DFT results

formula & system & method & remark & threshold recoil energy [eV] & ratio of threshold recoil energy to frozen-atom removal energy \\
\hline
bare p(2×2) buckled-dimer (100) surface of silicon modified by adding 5.1 fluorine atoms per square nanometer & recoil ejection of SiF from the surface, COM kick to SiF along the outward normal, 3 Si-Si bonds to slab, group's Si at depth 1.51 Å from topmost atom, A$_{cell}$ = 1.18 nm², T = 0 K & r2SCAN molecular dynamics & this method missed its lab check on differences between elements' cohesive energies; a weaker kick sends it skimming sideways, and might free it in the end; the threshold for a recoil of one of its atoms alone could be quite different & 8.03 & 1.30 \\